DFT results

r²SCAN predicts that orthorhombic MgSc4Si2 [Cmcm] (remark: the magnetic order is undecided) has a net magnetization of 0.00 μB/atom. r2SCAN+rVV10 gives Au5SbS4 [P21/c] a net magnetization of 0.00 μB/atom. r²SCAN gives triclinic WZrNiN4 [P1] a net magnetization of 0.00 μB/atom. r²SCAN gives hexagonal FeSr3N3 [P63/m] a net magnetization of 0.00 μB/atom. r2SCAN+rVV10 predicts that orthorhombic YPSe3 [Pna21] has a net magnetization of 0.00 μB/atom. r²SCAN predicts that ZrNiCu2 [C2/m] has a net magnetization of 0.00 μB/atom. r²SCAN gives orthorhombic CrB [Pnma] a net magnetization of 0.00 μB/atom. r²SCAN gives Cd3Cr9AsS15 [Pm] a net magnetization of 0.96 μB/atom.